1. monoclinic FLaO$_{3}$Se [No. 11], (001) surface plane, 20.1 Å slab: HSE06 surface energy per unit area 0.5 J/m^2
2. tetragonal AsBa$_{2}$H [No. 129]: mBJ calculated bandgap energy 1.3 eV